Simulation summary

We ran DFT-PBE on kotulskite (palladium monotelluride) [No. 194] and found that its mass density is 8.80 g/cm^3, its energy relative to competing phases is -17 meV atom⁻¹, its E_coh is 3.41 eV/atom and its electronic density of states at the Fermi level N(EF) is 0.54 per eV per atom. Experimentally, it has a density of 9.18 g/cm³ (kotulskite, nickeline type) and a cohesive energy of 626 kJ/mol (heats of formation). We ran DFT-PBEsol on LiLaBiAs [No. 129] and found that its mass density is 7.41 g/cm^3 and its electronic density of states at the Fermi level N(EF) is 0.13 per eV per atom. When Sr5Hg7Ti12O36 [Imm2] is calculated with DFT-r2SCAN, the mass density is 7.11 g/cm^3, the energy relative to competing phases is 36 meV atom⁻¹ and the E_coh is 5.51 eV/atom. We ran DFT-r2SCAN on KAgTe2 [No. 127] and found that its mass density is 4.89 g/cm^3, its energy relative to competing phases is 89 meV atom⁻¹ and its E_coh is 2.57 eV/atom. When Bi13O20 [No. 195] (spin polarization neglected) is calculated with r²SCAN+rVV10, the mass density is 9.40 g/cm^3 and the E_coh is 4.04 eV/atom. When NaCa4 [No. 194] is calculated with r²SCAN+rVV10, the mass density is 1.45 g/cm^3 and the E_coh is 1.97 eV/atom. When LiTiCoSn [No. 216] is calculated with r²SCAN+rVV10, the mass density is 6.98 g/cm^3, the energy relative to competing phases is 24 meV atom⁻¹ and the E_coh is 4.15 eV/atom. When BaOs2P2 [No. 139] is calculated with DFT-r2SCAN, the mass density is 9.55 g/cm^3, the energy relative to competing phases is -131 meV atom⁻¹, the E_coh is 5.82 eV/atom and the electronic density of states at the Fermi level N(EF) is 0.34 per eV per atom. We ran r²SCAN+rVV10 on CuNbO3 [No. 12] and found that its mass density is 5.12 g/cm^3, its energy relative to competing phases is 54 meV atom⁻¹ and its E_coh is 6.05 eV/atom. We ran DFT-r2SCAN on RbSbO3 [No. 227] and found that its mass density is 5.64 g/cm^3, its energy relative to competing phases is 48 meV atom⁻¹ and its E_coh is 4.06 eV/atom. We ran DFT-PBEsol on K2TlSbS3 [No. 198] and found that its mass density is 4.06 g/cm^3. We ran DFT-r2SCAN on vanadium dioxyfluoride [No. 9] and found that its mass density is 3.47 g/cm^3 and its E_coh is 5.45 eV/atom. When RbAl(SO3)(OH)2 [No. 40] is calculated with DFT-r2SCAN, the mass density is 3.04 g/cm^3, the energy relative to competing phases is 73 meV atom⁻¹ and the E_coh is 4.52 eV/atom. When KCuTe2 [No. 127] is calculated with r²SCAN+rVV10, the mass density is 4.80 g/cm^3, the energy relative to competing phases is 67 meV atom⁻¹ and the E_coh is 3.03 eV/atom. We ran rev-vdW-DF2 on InSCl [No. 160] and found that its mass density is 4.06 g/cm^3. When KB2PO6 [No. 9] is calculated with r²SCAN+rVV10, the mass density is 2.30 g/cm^3, the energy relative to competing phases is 40 meV atom⁻¹ and the E_coh is 5.94 eV/atom. We ran r²SCAN+rVV10 on perovskite KMgF3 [Pm-3m] and found that its mass density is 3.21 g/cm^3, its energy relative to competing phases is -27 meV atom⁻¹ and its E_coh is 4.70 eV/atom. As measured, it has a density of 3.151 g/cm³ (perovskite, single crystal, 298 K, bulk density). When CuNb2Se4 [No. 156] is calculated with r²SCAN+D4, the mass density is 6.57 g/cm^3, the energy relative to competing phases is 35 meV atom⁻¹ and the electronic density of states at the Fermi level N(EF) is 0.42 per eV per atom. We ran DFT-PBEsol on Li2Mg2In [R-3m] and found that its mass density is 2.95 g/cm^3 and its electronic density of states at the Fermi level N(EF) is 0.23 per eV per atom. We ran r²SCAN+rVV10 on BiPtSe [No. 156] and found that its mass density is 11.62 g/cm^3, its energy relative to competing phases is 60 meV atom⁻¹, its E_coh is 4.12 eV/atom and its electronic density of states at the Fermi level N(EF) is 0.48 per eV per atom. When Li6Ba2Au [Cmcm] is calculated with r²SCAN+rVV10, the mass density is 3.39 g/cm^3, the energy relative to competing phases is 13 meV atom⁻¹, the E_coh is 2.16 eV/atom and the electronic density of states at the Fermi level N(EF) is 0.51 per eV per atom. When CsAlGe2Te6 [No. 1] is calculated with DFT-PBE, the mass density is 4.65 g/cm^3, the energy relative to competing phases is -1 meV atom⁻¹ and the E_coh is 2.98 eV/atom. We ran r²SCAN+rVV10 on Tl3BaInI6 [No. 36] and found that its mass density is 5.79 g/cm^3, its energy relative to competing phases is 37 meV atom⁻¹ and its E_coh is 2.90 eV/atom. When silver iodide [No. 8] is calculated with DFT-r2SCAN, the mass density is 6.08 g/cm^3, the energy relative to competing phases is 37 meV atom⁻¹ and the E_coh is 2.34 eV/atom. In the lab, AgI (cubic) shows a density of 5.67 g/cm³. In the lab, AgI (phase not stated) shows a cohesive energy of 109 kcal/mol. We ran DFT-PBEsol on γ-TiAl [P4/mmm] and found that its mass density is 3.94 g/cm^3 and its electronic density of states at the Fermi level N(EF) is 0.90 per eV per atom. When TiAl (γ, L1_0, P4/mmm) is measured, the density is 3.837 g/cm³. When HfP [P63/mmc] is calculated with DFT-r2SCAN, the mass density is 9.45 g/cm^3, the energy relative to competing phases is 85 meV atom⁻¹, the E_coh is 6.23 eV/atom and the electronic density of states at the Fermi level N(EF) is 0.45 per eV per atom. As measured, HfP (hexagonal, P63/mmc) has a density of 9.78 g/cm³ (theoretical density). We ran r²SCAN+rVV10 on Y2CI2 [P-3m1] and found that its mass density is 5.46 g/cm^3, its energy relative to competing phases is -7 meV atom⁻¹ and its E_coh is 5.07 eV/atom. When Li7BiO6 [No. 160] is calculated with DFT-r2SCAN, the mass density is 3.95 g/cm^3, the energy relative to competing phases is 19 meV atom⁻¹ and the E_coh is 3.98 eV/atom. When Ba3NbSb2NTe [No. 62] is calculated with DFT-r2SCAN, the mass density is 4.94 g/cm^3, the energy relative to competing phases is 205 meV atom⁻¹ and the E_coh is 4.36 eV/atom. When TiWO5 [Cmcm] is calculated with DFT-r2SCAN, the mass density is 5.79 g/cm^3, the energy relative to competing phases is 79 meV atom⁻¹ and the E_coh is 6.50 eV/atom. We ran DFT-r2SCAN on Lu7Y2Pd5Cu2 [No. 99] and found that its mass density is 9.94 g/cm^3, its energy relative to competing phases is 31 meV atom⁻¹, its E_coh is 4.80 eV/atom and its electronic density of states at the Fermi level N(EF) is 0.74 per eV per atom. When Ca2AlSi3 [No. 69] is calculated with DFT-r2SCAN, the mass density is 2.49 g/cm^3, the energy relative to competing phases is 68 meV atom⁻¹, the E_coh is 4.02 eV/atom and the electronic density of states at the Fermi level N(EF) is 0.41 per eV per atom.